Crystal  Space group  System  Functional  Average partial charge from Bader analysis of 4 phosphorus atoms 2.3 Å away from the defect center [e]  Average partial charge from Bader analysis of 11 indium atoms 4.1 Å away from the defect center [e]
zincblende InP  #216  rhodium incorporated on the indium sublattice, charge state +2  r2SCAN  -0.52  0.81